DFT results

According to r2SCAN meta-GGA, an O atom (bonded to 2 Ga and 1 Zn at 1.84 to 1.96 Å) in amorphous InGaZnO4 (cooled at 270 K/ps) (defect-free, quenched sample 2) (remark: such values missed their lab check; a learned potential made the glass) has a quadrupole coupling C_Q of ¹⁷O of 4.74 MHz and a field-gradient asymmetry η of 0.34.